Simulation summary

Compound	Functional	Remark	std. dev. across sites of the relative energy of OH with two neighboring trapped electrons vs. the hydride (charge -1) [eV]
H interstitial in amorphous In-Si-Zn-O (In:Si:Zn = 3:1:2)	hybrid DFT (HSE06)	a learned potential made the glass; not checked against measurements; some of its traps are shallow in r2SCAN, and may ionise in a larger cell	0.36